CH3CH2OH* → CH2CH2OH* + H* on Mo(110) already carrying 3.6 × 10¹⁴ PF3/cm², lateral cell area: 1.12 nm²
functional: optB88-vdW//rev-vdW-DF2
remark: the same calculation in rev-vdW-DF2 missed its lab check on clean surfaces' barriers
activation barrier from the adsorbed reactant: 0.77 eV
reverse activation barrier from the separately adsorbed products: 1.22 eV
energy of the transition state less that on the clean surface, both relative to the gas: -0.38 eV

CH3CH(CH3)N(ads) → CH3C(CH3)N(ads) + H(ads) on Al/Cu-terminated η2-CuAl(001) in the b < c < a axis setting
functional: rev-vdW-DF2
remark: this method missed its lab check
activation barrier from the adsorbed reactant: 0.11 eV

the reaction Ru(Me-amd)2(CO)2* → Ru(Me-amd)2(CO)* + CO* on Ru(0001) precovered with 7.5 O per nm², 1.59 nm² cell, Me-amd: N,N'-dimethylacetamidinate
functional: optB88-vdW//rev-vdW-DF2
remark: the same calculation in rev-vdW-DF2 missed its lab check on clean surfaces' barriers; the barrier may be far too high, as the path may not begin at the reactant's lowest pose
activation barrier from the adsorbed reactant: 0.79 eV
energy of the transition state relative to the gas-phase reactant: -2.67 eV

the reaction CH3N(CH2)CH2CH2N(CH3)CH3* → CH3N(CH)CH2CH2N(CH3)CH3* + H* on Al-terminated Ni2Al3(10-11)
functional: RPBE//rev-vdW-DF2
remark: the barrier may be too low, as DFT didn't follow the whole path
activation barrier from the adsorbed reactant: 0.99 eV

the reaction Hf(CH3O)(CH3)* → Hf(CH3O)* + CH3* on Hf/N-terminated HfN(100)
functional: rev-vdW-DF2
remark: this method missed its lab check
activation barrier from the adsorbed reactant: 1.49 eV

elementary step CH3CH2CH3* → CH3CHCH3* + H* on the Al/Cu-terminated θ-CuAl2(101) surface
functional: optB88-vdW//rev-vdW-DF2
remark: the same calculation in rev-vdW-DF2 missed its lab check
activation barrier from the adsorbed reactant: 1.56 eV
energy of the transition state relative to the gas-phase reactant: 1.21 eV

elementary step *SiH3Cl → *SiH3 + *Cl on Si-terminated C54-TiSi2(111) in the presence of 1.7 preadsorbed C6H6 per nm², lateral cell area: 1.82 nm²
functional: RPBE//rev-vdW-DF2
remark: a pose with a barely broken bond is lower; an adsorbed state may be short-lived; only an estimate, as no saddle converged; the reactant is unbound in this method, so this means little
activation barrier from the adsorbed reactant: 0.19 eV

reaction Al(C2H5)3* → Al(C2H5)2* + C2H5* on Al-terminated RuAl(100) precovered with 1.9 dmbd per nm², 1.61 nm² cell, dmbd: 2,3-dimethylbutadiene
functional: RPBE//rev-vdW-DF2
remark: the layer rearranges into a higher form than its reference, and a lower one may exist; the reactant is unbound in this method, so this means little
activation barrier from the adsorbed reactant: 1.25 eV

reaction AlCpI2* → AlI2* + (Cp)* on Al-terminated NiAl(100)
functional: rev-vdW-DF2
remark: this method missed its lab check; an adsorbate's ring lies on the surface, and has nearly left its metal
activation barrier from the adsorbed reactant: 0.07 eV

the reaction Rh(C2H4)2(acac)* → Rh(C2H4)(acac)* + C2H4* on Rh(211) precovered with 4.5 Si per nm², 1.78 nm² cell, acac: acetylacetonate
functional: RPBE//rev-vdW-DF2
activation barrier from the adsorbed reactant: 0.89 eV
energy of the transition state relative to the gas-phase reactant: 0.98 eV

elementary step SiH2(CH3)2* + * → SiH(CH3)2* + H* on W(110)
functional: rev-vdW-DF2
remark: this method missed its lab check; it probably has a faster way to split
activation barrier from the adsorbed reactant: 0.04 eV
energy of the transition state relative to the gas-phase reactant: -2.27 eV

CH3CH(CH3)NC(CH2)NCH(CH3)CH3* → CH3CH(CH3)NC(CH)NCH(CH3)CH3* + H* on Co/Si-terminated CoSi2(110)
functional: r²SCAN+rVV10//rev-vdW-DF2
remark: the same calculation in rev-vdW-DF2 missed its lab check
activation barrier from the adsorbed reactant: 0.70 eV